Calculated properties

Nb2Rh2In (space group P4/mbm) by r²SCAN -> interband ε2 averaged over 800–2500 nm 38
tetragonal La2YSnN (space group P4/mmm, #123) by r2SCAN+rVV10 -> interband ε2 averaged over 800–2500 nm 19